Formula & Symmetry & System & Method & Remark & Result \\
\hline
orthorhombic Cd$_{3}$ZnTe$_{2}$Se$_{2}$ & Cmm2 & - & HSE06@PBE & - & theoretical band gap 1.40 eV \\
C54-TiSi$_{2}$(010) surface & - & 10.2 Å film & PBE & doubtful: it includes the strain energy of another functional's geometry & surface energy 1.92 J/m² \\
L10 NiFe(110) surface & P4/mmm & 7.0 Å film & PBEsol & - & surface energy 2.82 J/m² \\
MgPtO2 & R-3m & - & PBE & - & density of states within about 0.4 eV of the Fermi level 0.728 states/eV per atom \\
W3MoSi8 & P2/m & - & PBE & - & density of states within about 0.4 eV of the Fermi level 0.126 states/eV per atom \\
tetragonal titanium fluoride TiF$_{4}$ & I4/mmm & - & PBE+D3(BJ) & - & highest zone-centre vibration of the computed cell 719.6 cm⁻¹ \\
hexagonal rubidium vanadium chloride RbVCl$_{3}$ & P6$_{3}$/mmc & - & PBE & - & theoretical widest gap near the Fermi level 0.449 eV; theoretical gap between filled and empty levels 0.449 eV \\
tetragonal LiPt$_{3}$CdZn$_{3}$ intermetallic & P-4m2 & sodium dopant on a lithium site, 1 in 4 & PET-OMat-S (machine-learned potential) & - & substitution energy 1.28 eV \\
AlGaZnO4 & Imma & Au substituting for Zn, 1 in 4 & PBEsol & - & theoretical widest gap near the Fermi level 1.283 eV; theoretical gap between filled and empty levels 0.000 eV \\
rhombohedral Al$_{2}$SeS & R3m & nanosheet, 2 layers & PBEsol+D3 & - & electron affinity 4.11 eV \\
aluminum arsenide AlAs & - & (110) surface slab, about 12 Å thick, with P for the outermost As & rSCAN & - & ionization potential 5.69 eV \\
VMoCo2Si2 & P-4m2 & - & AM05 & doubtful: it includes the strain energy of another functional's geometry & energy of mixing from VCoSi and MoCoSi in the F-43m structure -7.693 meV/atom \\
cubic AlB$_{3}$As$_{4}$ & P-43m & - & PET-OMAD-S+D3(BJ) (machine-learned potential) & - & volume 15.5 Å³ per atom \\
CuVOTe & P4/nmm & (100) surface, 7.2 Å film & CHGNet 0.3.0 (machine-learned potential) & - & surface energy 0.32 J/m² \\
hexagonal hafnium titanium molybdenum nitride Hf$_{3}$Ti$_{2}$MoN$_{6}$ & P-62m & - & PET-MAD-S 1.6 (machine-learned potential) & - & bulk modulus 249 GPa \\
hexagonal niobium tungsten selenide NbWSe$_{4}$ & P-6m2 & - & r2SCAN+rVV10 & - & density of states within about 0.4 eV of the Fermi level 0.377 states/eV per atom \\
orthorhombic calcium beryllium germanide CaBe$_{2}$Ge$_{2}$ & Cmme & lead dopant on a germanium site (4-fold site), 1 in 12 & PET-MAD-S 1.6 (machine-learned potential) & - & substitution energy 1.20 eV \\
Be2YTaSi2 & P-3m1 & (11-20) surface, 7.4 Å film & PBEsol & - & surface energy 1.80 J/m² \\
InBAsBi & R3m & (11-20) surface, 4.1 Å film & WC & - & ionization potential 4.68 eV \\
trigonal InGa$_{5}$P$_{2}$As$_{4}$ & P3m1 & germanium dopant on a gallium site (site 5 of 5), 1 in 15 & PBEsol & - & lattice constant a 3.993 Å; lattice constant c 19.82 Å; mean distance from the doped site to its 4 nearest neighbours 2.497 Å; change in volume per atom 0.730 % \\
rhombohedral Fe$_{4}$CoNi$_{2}$ intermetallic & R-3m & - & MEAM (force field) & - & shear modulus (Hill average) 62.26 GPa; Young's modulus (Hill average) 167.9 GPa; elastic constant C11 312.2 GPa; elastic constant C12 137.9 GPa; elastic constant C13 103.2 GPa; elastic constant C33 352.9 GPa \\
beta-InSe & P63/mmc & sheet, 2 layers & r2SCAN+D3(BJ) & - & lowest optical phonon at the zone centre (negative if imaginary) 11.26 cm⁻¹ \\
MoSi & P213 & (001) surface, 9.8 Å film & PBEsol & doubtful: it includes the strain energy of another functional's geometry & surface energy 2.47 J/m² \\
MgZn5O6 & R3 & Cu substituting for Zn (site 3 of 3), 1 in 10 & revPBE & - & net spin moment of the cell 1 μB; largest spin moment on one atom 0.566 μB \\